Calculated properties

rev-vdW-DF2//r2SCAN+rVV10 gives the reaction [C6H6N]* + Hf(OtBu)4 → OtBu* + [C6H6N]Hf(OtBu)3 (Hf(OtBu)4 = tetrakis(tert-butoxo)hafnium) at a full inhibitor layer of aniline (bound by aniline → C6H6N* + ½ H2; 5.4 per nm²), less one molecule per cell, on Cu(111) (clean surface) (1.48 nm² cell) (remark: not checked against measurements; a surface atom is drawn up, over an unknown barrier) a reaction energy from the separated reactants to the adsorbed products of 1.56 eV and a ΔE_r for non-interacting reactants going to non-interacting products of 1.41 eV. r2SCAN on r2SCAN+rVV10 geometries predicts that a P atom (bonded to 3 Cl, and to Si of the surface) of intact adsorbed PCl3 on clean Si(100)-p(2×2) with buckled dimers (coverage 0.85 per nm²) (remark: at best metastable, as a reacted form is lower; less sure, as electrons probably drifted into a level that the hole pulls down) has a Bader atomic charge q(P) in the core-hole final state, hole charge counted of 0.49 e and an adsorbate's uptake of Bader electrons in response to core ionisation (overstates the charge transfer) of 0.70. PBEsol on rescaled r2SCAN geometries gives a self-supporting film (orientation (100), thickness 1.29 nm) of nickel monoaluminide (space group Pm-3m, cubic) (9 atomic layers, both faces Al-terminated, with 6.1 F atoms/nm² adsorbed in an ordered layer on the top face, 300 K, current along [010]) (remark: not checked against measurements) a ballistic conductance per unit width of 15.6 G₀/nm, a ballistic conductance per unit cross-sectional area of 0.941 ×10¹⁵ S/m², an area-normalized ballistic conductance relative to bulk of 0.946, a conductivity ratio σ/σ_bulk assuming equal, constant relaxation times of 0.853 and a ballistic conductance normalised by that of the bare film for the same transport direction of 0.983. r2SCAN on r2SCAN+rVV10 geometries predicts that a surface Al atom (bonded to 9 Al; level with the surface's top heavy atom; one of 16 alike) of bare Al(111) slab has an initial-state Bader charge of Al (no core hole) of 0.01 e and a Bader atomic charge q(Al) in the core-hole final state, hole charge counted of -1.36 e. r2SCAN+rVV10//rev-vdW-DF2 gives the reaction H2* → 2 H* on Rh(111) precovered with 7.9 O per nm² (1.01 nm² cell) (remark: the same calculation in rev-vdW-DF2 missed its lab check on clean surfaces' barriers; the layer rearranges into a higher form than its reference, and a lower one may exist; the search may have missed a lower arrangement of the layer; getting through the layer probably has a higher barrier; the slab's lower magnetic state isn't used) a forward barrier E_a,fwd, referenced to the adsorbed reactant of 0.03 eV, an E_a,rev (from separately adsorbed products) of 0.58 eV and an energy of the activated complex relative to the reactant in the gas phase of -0.05 eV. DFT (r2SCAN) predicts that Ta (space group Im-3m) (in tension along [210], other stresses relaxed) has a lateral strain ε_lat normal to the plane containing the load axis and [001] at 1% longitudinal tensile strain of -0.3 %, a lateral strain ε_lat normal to the plane containing the load axis and [001] at 2.5% longitudinal tensile strain of -0.7 %, a lateral strain ε_lat normal to the plane containing the load axis and [001] at 5% longitudinal tensile strain of -1.4 %, a lateral strain ε_lat normal to the plane containing the load axis and [001] at 7.5% longitudinal tensile strain of -1.8 %, a lateral strain ε_lat normal to the plane containing the load axis and [001] at 10% longitudinal tensile strain of -1.2 % and a lateral strain ε_lat normal to the plane containing the load axis and [001] at 12.5% longitudinal tensile strain of -0.8 %. transition-state theory on r2SCAN+rVV10 gives the reaction Mo(PhEt)2 → C16H19Mo* + H* (by C-H scission; Mo(PhEt)2 = bis(ethylbenzene)molybdenum) at a full inhibitor layer of pyridine (bound by pyridine → C5H4N* + ½ H2; 4.6 per nm²) on bare Mo(110) (1.54 nm² cell, gas at 10 Pa) (remark: not checked against measurements; a structure isn't fully relaxed; with estimated vibrations) a lg of the reactive collision probability at the surface at 250 °C of -15.5. PBEsol on r2SCAN geometries predicts that slip by 1/6[11-2] on (111) in InP (space group F-43m) (in the glide set, with 2×10²⁰ free electrons per cm³) (remark: not checked against measurements) has a γ_usf with in-plane atomic positions held fixed and relaxation along the plane normal of 1104 mJ/m² and a generalised stacking fault energy at complete slip, with relaxation restricted to the normal direction of 21.8 mJ/m². r2SCAN+rVV10 gives polar orthorhombic (Pca21) Hf0.5Zr0.5O2 with Mg on 3.12% of the cation sites and compensating vacancies on 1.56% of the O sites ((001) film at -2% biaxial strain, one quasi-random Zr16Hf15MgO63 cell, single domain, axis 1 the long one and 3 along the polarization as counted from fluorite) an elastic stiffness coefficient C33, clamped-ion contribution of 451 GPa. ωB97M-V/C-PCM//B3LYP-D4 with no outer waters gives Cd(H₂O)₇²⁺ + Cl⁻ = CdCl(H₂O)₅⁺ + 2 H₂O (aqueous) (remark: the same calculation in ωB97M-V/SMD missed its lab check) a log10 of the association constant at 25 °C of 9.8. LAK on r2SCAN geometries gives an O atom (bonded to 1 In, 1 Ga and 1 Zn; 2.72 Å from the defect) at interstitial H (charge -1; as a hydroxyl; nearest metals Zn at 2.3 Å, In at 2.5 Å, In at 2.6 Å, In at 2.7 Å and In at 2.9 Å) in InGaZnO₄ (amorphous, quench rate = 270 K/ps) (remark: such values missed their lab check; a learned potential made the glass; metals trap two of the electrons, and in HSE06 such forms are almost never as stable as charge +1) a ¹⁷O quadrupole coupling constant (C_Q) of 3.95 MHz. DFT (r2SCAN) gives a N-for-O substitution (N_{O}) in monoclinic hafnium oxide (on the O site with 3 Hf neighbours at a mean 2.08 Å, net spin 0 μB at charge +3 and 1 μB at charge +2, in a metastable form at charge +3) (remark: one charge is never the lowest (negative U); a lower electronic state was found; one charge would lose its carrier to a band) a mass-weighted atomic displacement between the relaxed +3 and +2 charge states of 2.61 amu^½ Å and a largest atom displacement on changing charge state, +3/+2 of 0.20 Å.